DFT results

compound; case; method; remark; C_Q(⁷¹Ga) [MHz]; asymmetry parameter η of the electric field gradient tensor
a-In-Ga-O (cation ratio In:Ga = 1:5); Ga atom (bonded to 4 O at 1.85 to 1.89 Å) (the 2nd highest in coupling of 3 such), defect-free, quenched sample 7; r2SCAN; "such values missed their lab check; a learned potential made the glass"; 17.1; 0.68